First-principles data

formula & symmetry & system & theory & remark & result \\
\hline
aqueous [Cu(H$_2$PO$_4$)$_2$(H$_2$O)]⁻ ion & - & trigonal planar, singlet, ligand bound by 2 phosphoryl O, protonated at phosphoryl O ×4; ligand, in any protonation state: phosphate & ωB97M-V/SMD//B3LYP-D4 with no outer waters & - & highest occupied molecular orbital (HOMO) energy -8.611 eV; ε$_{LUMO}$ (orbital may be diffuse) 0.594 eV; ΔG$_{solv}$ (implicit solvent) -318.8 kJ/mol; electric dipole moment with respect to the center of mass 12.14 D \\
clean Cu(111) & - & C atom (bonded to 3 C) of intact adsorbed (1,3-cyclohexadiene)(methylcyclopentadienyl)iridium, coverage 0.67 × 10¹⁴ cm⁻² & RPBE ΔSCF on r2SCAN+rVV10 geometries & not checked against measurements; partly dissociated, with a bond stretched by over 18% & core-level C 1s binding-energy shift (relative to C bonded to 3 C and Ir in gaseous Ir(MeCp)(chd), after adding the adsorbate-free surface's work function) -1.66 eV \\
bare α-Al2O3(0001) & - & reaction Al* + SnCl4(g) → [1 Sn in Al's place, with 1 Cl adsorbed]* + AlCl3(g) at a top Al atom (originally bonded to 3 O), 1.37 nm² cell & RPBE//r2SCAN+rVV10 & not checked against measurements & calculated reaction energy of the conversion reaction 0.79 eV \\
gaseous RuMe3 & - & name: trimethylruthenium & G0W0@ωB97X-D3(BJ)//ωB97X-D3(BJ) & not checked against measurements & BE of occupied level 7 (levels counted from the highest, degeneracies grouped) 10.7 eV; BE of occupied level 8 (levels counted from the highest, degeneracies grouped) 13.4 eV; BE of occupied level 9 (levels counted from the highest, degeneracies grouped) 13.6 eV; BE of occupied level 10 (levels counted from the highest, degeneracies grouped) 14.0 eV; BE of occupied level 11 (levels counted from the highest, degeneracies grouped) 14.0 eV; BE of occupied level 12 (levels counted from the highest, degeneracies grouped) 21.5 eV \\
the aqueous cleavage of the Si-Si bond of SiH(OSiH3)2-SiH3 (a cluster model of silicon's native oxide) by HF with H3O⁺ & - & 3 further explicit waters, etchant at 1 mol/L, its parts already together, associative path & PBE0-D3(BJ)/SMD//B3LYP-D4 & this method missed its lab check; the change with temperature is unreliable & log10 of the Eyring rate constant per bond (s⁻¹) at 80 °C and 1 M preassociated etchant -7.2 \\
pre-reaction complex of the gas-phase protolysis Ta(CH$_3$)$_3$Cl$_2$ + CH$_3$OH → Ta(CH$_3$O)(CH$_3$)$_2$Cl$_2$ + CH$_4$ & - & 2S+1 = 1 & PW6B95-D3(BJ)//ωB97X-D3(BJ) & not checked against measurements & ΔH(298 K) relative to separated reactants -29.2 kJ/mol \\
the aqueous cleavage of the Si-N bond of Si(NH2)2(OH)-NHSiH3 (a cluster model of silicon nitride) by HF2⁻ & - & 4 further explicit waters, etchant at 1 mol/L, associative path & r2SCAN-D4/SMD//B3LYP-D4 & this method missed its lab check; the change with temperature is unreliable; probably overstates the barrier, as another protonated group would leave first; ωB97M-V's Si-N barriers are far below those from measured etch rates & log10(k$_{Eyring}$/s⁻¹) per bond at 80 °C with 1 mol/L etchant 3.5 \\
extra H atom at an interstitial site near the amorphous Al$_2$O$_3$/amorphous Si$_3$N$_4$ interface & - & amorphous Al$_2$O$_3$ layer, 4.6 Å away from interface 1, bonded to 1 oxygen when the charge is +1 and to 1 aluminum when it is -1 & HSE & one site in one model; one charge is only metastable; the H stays a proton, with its electrons on the stack's own atoms; this method missed its lab check; includes rebonding & ε$_{vert}$(0→-1) − E$_{VBM}$(a-Si$_3$N$_4$) 3.66 eV; reorganisation energy released in charge state -1 after vertical charge transition from 0 3.88 eV; offset ΔQ of the potential energy minima in the configuration coordinate diagram, 0/-1 4.5 amu^½ Å \\
gallium mononitride & - & P$_{N}$–B$_{Ga}$ pair, charge +1, spin 1/2, about Cs symmetry, nucleus: Ga with 4 N at 1.93 to 2.00 Å, 4.37 Å from the atom with the most spin, mean of 2 alike & HSE & this charge is never the stable one; the isotropic part lacks core polarization & isotropic hf interaction constant a of ⁶⁹Ga -21.6 MHz; axial hyperfine coupling constant b of ⁶⁹Ga (with A∥ = a + 2b) 2.61 MHz \\
monoclinic hafnium dioxide & - & V$_{O}$–Lu$_{Hf}$ pair, at the O site with 3 Hf neighbors (average distance 2.08 Å), spin moment 1 μB in the 0 charge state and 0 μB in the -1 charge state & HSE06 + one-dimensional multiphonon theory & such values missed their lab check badly, and real capture can be far faster & electron trapping cross-section at room temperature, direct multiphonon mechanism, trap charge 0 before capture 3.5e-16 cm²; electron trapping cross-section at 150 K, direct multiphonon mechanism, trap charge 0 before capture 4.4e-16 cm²; electron trapping cross-section at 450 K, direct multiphonon mechanism, trap charge 0 before capture 3e-16 cm²; nonradiative electron capture coefficient at room temperature, direct multiphonon emission, for a center initially in charge state 0 3.2e-09 cm³/s; thermal activation energy of σ$_n$ near 300 K, electron capture at q = 0 -0.01 eV \\
clean Pt(111) & - & reaction Pt(MeCp)Me3 → Pt(MeCp)Me2* + Me* (dissociative adsorption), 1.07 nm² surface cell & rev-vdW-DF2//r2SCAN+rVV10 & r2SCAN+rVV10 missed its lab check on barriers; a higher saddle may lie on the way; crowded by its periodic images; its electronic state is in doubt & E$_{TS}$ relative to separated reactants -1.49 eV; ΔE‡_rev 0.56 eV \\
zircon (ZrSiO$_4$) & - & Ba$_{Si}$ defect & r²SCAN & - & minimum Ba–O interatomic distance in charge state +3 2.38 Å; barium displacement from the lattice site in the +3 charge state 0.89 Å; minimum Ba–O interatomic distance in charge state +1 2.25 Å; barium displacement from the lattice site in the +1 charge state 0.83 Å; minimum Ba–O interatomic distance in charge state 0 2.28 Å; barium displacement from the lattice site in the 0 charge state 0.88 Å \\
adsorbate-free rutile-type TiO$_2$(110) & - & ordered monolayer of the sulfonic acid C18H38O3S (R-SO3H → RSO3* + H*, R = octadecyl, H* on a surface anion), 2-molecule cell, 5.23 molecules/nm² & rev-vdW-DF2 & sensitive to the slab's thickness; not every molecule is bonded to the surface; protons moved, so the layer isn't quite the equation's product & n(gauche) for the tail bonds 0 per cell; mean number of adsorbate–substrate bonds 1 per molecule; mean bond length between adsorbate O and surface Ti 2.08 Å \\
H/Nb(110) with 1.1 H atoms nm⁻² adsorbed on the originally clean surface & - & reaction 1/2 H2(g) → H(surface), 0.92 nm² surface cell & r2SCAN+rVV10 & this method missed its lab check & integral reaction energy at this coverage, averaged from zero coverage -1.07 eV \\
amorphous SiOCN with 11% H (modelled as Si40O40N18C10H14) & - & reaction Si-O + HCl → Si-Cl + H-O of one molecule with one Si-O bond, at one 1.63 Å bond picked for a low transition state and for a low product, with the attacked Si bonded to 4 O, and the leaving O to 2 Si at an angle of 144° to the bond & PBE0-D3(BJ) on r2SCAN+rVV10 geometries & the same calculation in r2SCAN+rVV10 missed its lab check on reaction energies; the glass is a bond-switching model & energy of reaction from the separated gas molecule and glass, negative when energetically favored -0.35 eV \\
diamond (carbon) & - & Au$_{C}$ defect, charge +2, spin 1/2, about C3v symmetry, nucleus: C with 4 C at 1.52 to 1.55 Å, 2.25 Å from the atom with the most spin, mean of 3 alike & DD-PBE0 on HSE06 geometries & - & ¹³C Fermi contact term a 31.4 MHz; b(¹³C) (where A∥ = a + 2b) 4.86 MHz; Voronoi spin population of the atom 0.037 electrons \\
zinc-blende GaAs & F-43m & As on Ga's site next to a vacancy of Ga, net spin 1 μB at charge 0 and 0 μB at charge -1 & DD-r2SCAN & such values missed their lab check & effective phonon energy at charge 0, 0/-1 configuration coordinate 11 meV; E(q = -1, R$_{eq}$ of q = 0) − E(q = -1, R$_{eq}$ of q = -1) 0.22 eV; Huang–Rhys factor S for relaxation in charge state -1 from the geometry of charge state 0 15; effective phonon energy at charge -1, 0/-1 configuration coordinate 14 meV; free-to-bound emission linewidth at 0 K (electron capture in charge state 0) 0.15 eV \\
B migration toward the Si/Ti-terminated (210) face of TiSi from just beneath it & - & axes b < c < a, 1.0 B atoms/nm², from its most stable site 2.15 to 4.3 Å deep to that up to 2.15 Å deep & BEEF-vdW + harmonic transition-state theory on rescaled rev-vdW-DF2 geometries and vibrations & not checked against measurements & log10 k (k in s⁻¹) at 200 °C -6.9; log10 k (k in s⁻¹) at 300 °C -3.4; log10 k (k in s⁻¹) at 400 °C -1.0 \\
gas-phase abstraction Ir(EtCp)(CO)2 + H → Ir(cyclo[C(CHCH3)CHCHCHCH])(CO)2 + H2 & - & - & PW6B95-D3(BJ)//ωB97X-D3(BJ) & the same calculation in ωB97M-V missed its lab check on activation energies & activation enthalpy at 298 K relative to the separated reactants on the doublet surface 13.8 kJ/mol \\
a-InGaZnO (In:Ga:Zn = 1:1:4) & - & O atom (bonded to 1 In, 1 Ga and 1 Zn; 3.03 Å from the defect) at an O vacancy holding two H (charge +2; as one H on metal and a hydroxyl; the missing O was bonded to 1 In, 1 Ga and 2 Zn; nearest metals Ga at 1.9 Å, Zn at 2.0 Å, In at 2.6 Å, Ga at 3.3 Å and Zn at 3.5 Å) & r²SCAN & not checked against measurements; a learned potential made the glass; the structure isn't a minimum in HSE06; without the cell's charged background, about 0.2 eV higher per unit of positive charge; with the core hole its sign may differ & O 1s binding energy shift in the initial-state approximation, relative to the O mean in the pristine film 0.07 eV; initial-state O 1s core-level binding energy shift relative to the same atom in the defect-free structure 0.20 eV \\
rutile germanium oxide & - & Mn$_{Ge}$ defect, charge -1, spin 2, about D2h symmetry, nucleus: Mn with 6 O at 1.92 to 2.04 Å, part of the defect and with the most spin & r2SCAN on HSE06 geometries & not checked against measurements & ⁵⁵Mn NQCC (eQV_zz/h) -75.3 MHz \\
SiO$_2$ (nitrided) on SiC (4H polytype, polar planes) & - & Si atom (bonded to 2 O at 1.64 to 1.66 Å, 1 C at 2.00 Å and 1 Si at 2.53 Å; 1.4 Å from the defect's centre; 1.3 Å into the amorphous SiO2 from the interface at the C face (000-1) of 4H-SiC) at an O vacancy (charge 0; 1.5 Å into the amorphous SiO2 from the interface at the C face (000-1) of 4H-SiC) in a stack & PBEsol ΔSCF on HSE06 geometries & atoms' shifts narrowly missed their lab check; one small model of the interface; the frozen core made Si's shifts 12% too large in test molecules; includes this model's interface dipole & ΔE$_B$(Si 2p) relative to the mean E$_B$ inside the 4H-SiC without the defect 1.45 eV; ΔE$_{init}$(Si 2p) relative to the mean binding energy inside defect-free 4H-SiC 1.09 eV; Si 2p final-state shift with respect to the mean line in the interior of pristine 4H-SiC 0.36 eV \\
non-polar Pbcn phase of Hf$_{0.5}$Zr$_{0.5}$O$_2$ with 3.12% of the cations replaced by Ca and 6.25% by Ta & - & fully relaxed, single Zr$_{15}$Hf$_{14}$Ta$_2$CaO$_{64}$ SQS & GGA-PBEsol & not checked against measurements & calculated band gap (counting any defect levels) 4.21 eV \\
4H-carborundum & #186 & Ti$_{C}$ defect, 4H, Ti on the C(h) site, off-center (interstitial–vacancy-like), q = +1, 1 unpaired electron, 1×10²⁰ cm⁻³, no free-carrier scattering, direction-averaged & HSE06 (partly with r2SCAN force constants) + T-matrix and Boltzmann transport & the same calculation in r2SCAN missed its lab check on dopants that give free carriers; leaves out scattering by the defect's spin or reorientation; from a small supercell, whose images affect the defect strongly & κ$_{lat}$ at room temperature with the defects modeled as pure mass disorder 284 W/(m·K) \\
a-InZnO (In:Zn = 5:1) & - & Zn atom (neighbours O at 1.93, 1.98, 1.98 and 2.11 Å; nearest metal Zn at 3.15 Å; 4.17 Å from the defect) at interstitial H (charge 0; as H on metal; nearest metals Zn at 1.8 Å, In at 2.2 Å, In at 2.8 Å, In at 3.0 Å and Zn at 3.1 Å) & LAK on r2SCAN geometries & a learned potential made the glass; the structure isn't a minimum in HSE06; the isotropic part lacks core polarization; this form is never the stable one in HSE06 & contact hyperfine coupling to the Zn-67 nucleus -13.9 MHz; smallest-magnitude principal component of the zinc-67 hyperfine interaction -6.3 MHz; intermediate-magnitude principal value of the ⁶⁷Zn hyperfine tensor -17.2 MHz; ⁶⁷Zn hyperfine coupling A$_{zz}$ (largest-magnitude principal value) -18.3 MHz \\
Si–N bond cleavage by aqueous OH⁻ in the silicon nitride cluster model Si(OH)$_3$-NH$_2$ & - & 6 added explicit waters, c(etchant) = 1 mol/L, along the associative path & ωB97M-V/SMD//B3LYP-D4 & this method missed its lab check; ωB97M-V's Si-N barriers are far below those from measured etch rates & gas-phase electronic contribution to the activation free energy at 25 °C 90.1 kJ/mol; implicit-solvent correction to the activation free energy at 25 °C -36.9 kJ/mol; zero-point component ΔE$_{ZPE}$ of the Gibbs activation energy at 25 °C -2.5 kJ/mol; finite-temperature enthalpy correction to the Gibbs free energy barrier (without ZPVE) at 25 °C -0.5 kJ/mol; activation entropy term −TΔS‡ at 25 °C -0.7 kJ/mol \\
a-InGaO (In:Ga = 1:5) & - & Ga atom (with a share of the trapped electrons; neighbours O at 1.86, 1.88 and 1.91 Å; nearest metal Ga at 2.38 Å; 1.92 Å from the defect) at an O vacancy holding one H (charge -1; as H on metal; the missing O was bonded to 3 Ga; nearest metals Ga at 1.4 Å, Ga at 1.9 Å, Ga at 2.0 Å, Ga at 3.2 Å and Ga at 3.5 Å) & r²SCAN & such values missed their lab check; a learned potential made the glass; metals trap two of the electrons, and in HSE06 such forms are almost never as stable as charge +1 & ⁷¹Ga quadrupolar coupling constant C_Q -29.4 MHz; asymmetry parameter of the nuclear quadrupole interaction 0.50 \\
isolated S adatom on the bare TaC(100) surface & - & - & RPBE & not checked against measurements & E$_{ad}$, free-atom reference (negative for exothermic adsorption) -3.804 eV \\
zircon-type hafnium(IV) silicate & - & Pt$_{Si}$ defect & r2SCAN with HSE06 band edges & such peaks were too low in GaN & luminescence peak if a centre of charge 0 captures an electron radiatively 2.52 eV \\
cubic metallic silver & #225 & substitutional Bi (Ag site) at the 1/2⟨110⟩ dislocation of edge character, Burgers vector b = 1/2⟨110⟩, ξ = ⟨112⟩, glide on (111), linear defect density of 1 per 9.9 Å & GGA-PBEsol & - & bulk value of the shortest Bi bond length 2.94 Å; Löwdin charge of Bi in the bulk -0.69 e \\
hydroxylated wurtzite ZnO(0001), with 5.6 bridging OH per nm² & - & surface Zn atom (bonded to 3 O, and to N of the adsorbate; 1.2 Å below the adsorbate-free surface's top heavy atom) beside the adsorbed product of the step O-Ga(NMe2)2* + H2O → O-Ga(NMe2)(OH)* + HNMe2 (earlier: Ga(NMe2)3 monomer binds at O-H and loses NMe2 as HNMe2), coverage 0.92 per nm² & r2SCAN ΔSCF on r2SCAN+rVV10 geometries & its lab check passed, but had no case like this; the slab has an unscreened polarization field; the slab's own field lowers the top's lines by roughly 0.2 eV against the substrate's; the product may have lower forms & Zn 2p3/2 BE shift from the substrate signal 0.23 eV; initial-state component of the Zn 2p3/2 binding energy shift with respect to the substrate line 0.22 eV \\
Hhfac adsorbed on Al/Cu-terminated η2-CuAl(001) (axes b < c < a) & - & Hhfac: hexafluoroacetylacetone (enol) & detailed balance with unit sticking on r2SCAN+rVV10//rev-vdW-DF2 & the same calculation in rev-vdW-DF2 missed its lab check on binding energies & log10 of the desorption rate constant in s⁻¹ at 200 °C -14.8; log10 of the desorption rate constant in s⁻¹ at 300 °C -8.9; log10 of the desorption rate constant in s⁻¹ at 400 °C -4.8 \\